Computed values

Mg3 Na2 P2 S1 [P4/mmm, no. 123], (001) biaxial strain, ε = -1.6%
functional: PBEsol
out-of-plane strain ε⊥ for the (001) orientation: 0.644 %

Pb1 Se2 Zn1 [R-3m, no. 166], (0001) biaxial strain, ε = -2.4%
functional: r²SCAN
remark: doubtful
electronic DOS in a window of about ±0.2 eV centered on the Fermi energy: 0.036 states/eV per atom

S2 Se2 V1 W1 [P3m1, no. 156], (0001) biaxial strain, ε = -1.2%
functional: rev-vdW-DF2
total magnetic moment per atom: 0.13 Bohr magnetons per atom

Ga3Al2P4As [Cm], +3% uniaxial strain along [001]
functional: PBEsol
unit cell dimension a: 12.93 angstrom
b-axis length: 3.866 angstrom
c lattice constant: 9.799 angstrom
crystallographic density Dx: 3.633 g/cm^3
mean nearest-neighbor separation: 2.376 angstrom
min. P–1NN distance: 2.359 angstrom

ordered Cd0.5Zn0.5S [P3m1, no. 156], (0001) biaxial strain, ε = +1%
functional: PBEsol
remark: without LO-TO splitting
top zone-centre optical mode: 331 1/cm

Bi7 Sb1 [R3m, no. 160], ε_[0001] = +1%, uniaxial
functional: PBE
atomic volume: 36.6 Å^3/atom

ordered Cd0.5Hg0.5S0.5Te0.5 [Pmm2, no. 25], (001) biaxial strain, ε = +1%
functional: PBE+D4
strain-induced change in total energy: 0.680 meV per atom
direction-averaged in-plane stress σip (positive for tension): 0.358 GPa

TiCr3Al2C2 [P3m1]
functional: LAK
electronic DOS in a window of about ±0.2 eV centered on the Fermi energy: 0.494 states/eV per atom